Calculated properties

With r²SCAN+rVV10, we obtain for a shorted capacitor of wurtzite Al0.67Sc0.33N (0001) on Mo(110) and under Ru(0001) (8 cation planes thick, ordered alloy with zigzag chains of the rarer cation, bcc Mo and hcp Ru strained to fit the film, abrupt single-domain model, polarized toward the top interface, planes counted from the interface that the polarization points away from) (remark: not checked against measurements) a DOS(E_F) of cation plane 1 of 0.040 per eV per cation, a DOS(E_F) of cation plane 2 of 0.0040 per eV per cation, a DOS(E_F) of cation plane 3 of 0.00053 per eV per cation, a DOS(E_F) of cation plane 4 of 9e-05 per eV per cation, a DOS(E_F) of cation plane 5 of 0.00024 per eV per cation and a DOS(E_F) of cation plane 6 of 0.0015 per eV per cation.

With HSE06 on r²SCAN geometries, we obtain for substitutionally F-doped MgZnO2 (Pmc21, 6.25% of O sites, 2.6×10²¹ cm⁻³) (ordered alloy, periodic array of neutral dopants, site beside 2 Mg and 2 Zn, at the undoped r2SCAN lattice, site symmetry m, no spin-orbit coupling) (remark: not checked against measurements; another form is close in energy, and other methods may prefer it) a Fermi level position above the CBM of 1.644 eV.

Calculations on an O atom (bonded to 4 Zn; 3.38 Å from the defect) at an O vacancy with one H 3.4 Å away (charge -1; as H on metal; the missing O was bonded to 4 Zn; the metals nearest to the vacant site are In at 1.8 Å, Zn at 1.9 Å, Zn at 1.9 Å, Zn at 2.7 Å and Zn at 3.1 Å) in amorphous In-Zn mixed oxide with a molar In-to-Zn ratio of 1:3 with r²SCAN (remark: such values missed their lab check; a learned potential made the glass; it may ionize in a larger cell; metals trap two of the electrons, and in HSE06 such forms are almost never as stable as charge +1) yield a NQCC C_Q for ¹⁷O of 2.67 MHz and an electric field gradient asymmetry parameter of 0.31.

With PBEsol on r²SCAN geometries, we obtain for an extra Be atom in amorphous W39Si23N38 (relaxed from the largest voids, mean over sites) (remark: the same calculation in r2SCAN missed its lab check; a learned potential made the glass; the glass settled further at some sites; single hops understate the barrier to diffusion) an E_m of the easiest single hop of 1.07 eV and a saddle-point energy of the lowest-barrier hop relative to bulk Be of 0.17 eV.

With RPBE on r²SCAN geometries, we obtain for Au diffusion via vacancies in Ta2C (P-3m1) (occupying the Ta lattice site, associated with a missing Ta atom) (remark: the same calculation in r2SCAN missed its lab check) an extrinsic diffusion activation energy (fixed vacancy concentration) of 2.08 eV.

With r²SCAN, we obtain for H_i defect in amorphous In-Sb oxide, cation ratio In:Sb = 5:1 (H in a hydroxyl, charge state q = +1, hydroxyl O attached to Sb at 2.08 Å and to In at 2.33 Å, next O 1.9 Å from this H) (remark: a learned potential made the glass; this method's wavenumbers just missed their lab check) an O-H stretching frequency in the harmonic approximation of 3299 cm^-1, an O-H bond length of 0.989 angstrom and a q_Bader(H) of 0.61 e.

Calculations on an O atom (bonded to 1 In, 1 Ga and 1 Zn; 2.28 Å from the defect) at an O vacancy with one H 3.9 Å away (charge -1; as H on metal; the missing O was bonded to 2 Ga and 1 Zn; the metals nearest to the vacant site are Ga at 1.3 Å, Ga at 2.1 Å, In at 2.1 Å, Ga at 3.3 Å and Ga at 3.4 Å) in amorphous In-Ga-Zn-O (In:Ga:Zn = 1:2:1) with r²SCAN (remark: such values missed their lab check; a learned potential made the glass; metals trap two of the electrons, and in HSE06 such forms are almost never as stable as charge +1) yield a NQCC C_Q for ¹⁷O of 6.41 MHz and an electric field gradient asymmetry parameter of 0.54.

With r²SCAN, we obtain for near-interface As_Ga in the Al2O3/As-terminated GaAs(001) system (in GaAs, 5.2 Å off interface 2, lower face (001) of GaAs terminated by As against Al2O3, bonded to 4 As) (remark: one site in one model; the same calculation in HSE06 missed its lab check) an effective correlation energy U_eff at charge state +1 of 0.34 eV.

With r²SCAN, we obtain for NbAl3 (I4/mmm) (D022 structure, in compression along [100], other stresses relaxed) (remark: past the first instability in r2SCAN) a length of the most stretched Nb–Al bond at 12% compressive strain of 3.010 angstrom, a length of the most stretched Nb–Al bond at 13% compressive strain of 3.028 angstrom and a length of the most stretched Nb–Al bond at 14% compressive strain of 3.052 angstrom.

Calculations on substitutional Ti on the Hf site (Ti_Hf) in ordered Hf0.5Zr0.5O2 (Pc) (net spin moment: 1 μB for charge -1, 2 μB for charge -2) with DD-r²SCAN (remark: from an extrapolated curve; such barriers missed their lab check, and real ones can be far lower) yield an electron capture barrier E_b (classical, CCD, initial charge state q = -1) of 0.00 eV.

Calculations on an Al–Al defect pair (Al_Si–Al_Si) in Si (net spin moment: 0 μB for charge 0, 1 μB for charge -1) with r²SCAN (remark: this method missed its lab check) yield a (0/-) defect level above the top of the valence band of 0.25 eV and a (0/-) defect level below the bottom of the conduction band of 0.53 eV.

Calculations on an O atom (bonded to 3 Ga; 2.85 Å from the defect) at interstitial H (charge -1; as a hydroxyl; nearest metals Ga at 2.4 Å, Ga at 2.6 Å, Ga at 2.8 Å, Ga at 2.8 Å and Ga at 2.9 Å) in non-crystalline Ga2O3 with LAK on r²SCAN geometries (remark: such values missed their lab check; a learned potential made the glass; metals trap two of the electrons) yield a NQCC C_Q for ¹⁷O of 5.25 MHz.

Calculations on a C atom (bonded to O and 2 C, and to Cu of the surface; C-O 1.44 Å, C-C 1.47 to 1.51 Å, C-surface Cu 2.00 Å) of intact adsorbed hexafluoroacetylacetone (enol) on clean (100) surface of copper (θ = 0.99 nm⁻²) with r²SCAN+rVV10 yield a height above the topmost non-hydrogen atom of the adsorbate-free surface of 1.9 angstrom.

Calculations on the reaction Ni(iPr-amd)2* → Ni(iPr-amd)* + iPr-amd* on Al/Ni-terminated NiAl(110) precovered with 3.0 C2H5 per nm² (1.64 nm² cell, iPr-amd: N,N'-diisopropylacetamidinate) with optB88-vdW//rev-vdW-DF2 (remark: the same calculation in rev-vdW-DF2 missed its lab check on clean surfaces' barriers; the surface itself rearranges; the clean surface was searched harder than the layer; DFT didn't follow the whole path; it binds differently on the clean surface) yield a coverage-induced shift of the transition-state energy from its clean-surface value, both relative to the gas phase of 0.60 eV.

With r²SCAN+rVV10, we obtain for the reaction N-H* + SiHMe3 → N-SiMe3* + H2 (first ligand exchange) on β-Si3N4(0001) surface with 6.0 NH2/nm² and 6.0 NH/nm² (computational cell spanning 1.50 nm^2) a calculated gap between the highest occupied and lowest unoccupied levels of the unreacted thin slab (surface states included) of 3.70 eV, a calculated electronic gap of the thin slab model with its surface states in the TS structure of 3.83 eV and a calculated band gap of the thin slab after the reaction step (surface states included, any gas-phase product removed) of 3.79 eV.

Calculations on an ordinary carbon-carbon bond near the boundary between SiO2 and the polar faces of the 4H polytype of SiC (model 4) (1.1 Å into the 4H-SiC from interface 1, the Si face, (0001), of 4H-SiC against SiO2, total charge +1, reaction: among the atoms of C-H-C, a step that breaks C-H and forms C-C and O-H) with HISS + transition-state theory with a kT/h prefactor (remark: one path at one site in one model; a more direct path may be much lower; not checked against measurements) yield a log10(k_forward [s⁻¹]), ZPE included, at 125 °C of -3.5 and a log10(k_forward [s⁻¹]), ZPE included, at 400 °C of 3.4.